Calculated properties

When O8SrV3 [C2/m] is calculated with hybrid DFT (HSE06), the maximum absolute site-projected moment within V spheres is 0.77 μB.
We ran hybrid DFT (HSE06) on Co2Ge2Ni [Pmma] and found that its maximum absolute site-projected moment within Co spheres is 1.30 μB and its maximum absolute site-projected moment within Ni spheres is 0.41 μB.
When F6NiPt [Fm-3m] is calculated with hybrid DFT (HSE06), the maximum absolute site-projected moment within Ni spheres is 1.76 μB.
When SbH2Cl6 [C2/c] is calculated with hybrid DFT (HSE06), the maximum absolute site-projected moment within Cl spheres is 0.20 μB and the maximum absolute site-projected moment within Sb spheres is 0.17 μB.
When C10H7CuN7O [P-1] is calculated with hybrid DFT (HSE06), the maximum absolute site-projected moment within Cu spheres is 0.77 μB.
We ran hybrid DFT (HSE06) on Cs2O4RbRu [C2] and found that its maximum absolute site-projected moment within Ru spheres is 0.48 μB.
We ran hybrid DFT (HSE06) on Sr2FeHfO6 [C2/m] and found that its maximum absolute site-projected moment within Fe spheres is 3.41 μB.
When AcCuO4Sr [Cmcm] is calculated with hybrid DFT (HSE06), the maximum absolute site-projected moment within Cu spheres is 0.97 μB and the maximum absolute site-projected moment within O spheres is 0.21 μB.
We ran hybrid DFT (HSE06) on As2CuO8Pb2 [C2/m] and found that its maximum absolute site-projected moment within Cu spheres is 0.75 μB.
When groatite (CaH2Mn2NaO12P3) is calculated with hybrid DFT (HSE06), the maximum absolute site-projected moment within Mn spheres is 4.28 μB.
We ran hybrid DFT (HSE06) on MoF4 [P42/mnm] and found that its maximum absolute site-projected moment within Mo spheres is 0.97 μB.
We ran hybrid DFT (HSE06) on MnSbO2(PO4) [Pbcn] and found that its maximum absolute site-projected moment within Mn spheres is 4.29 μB.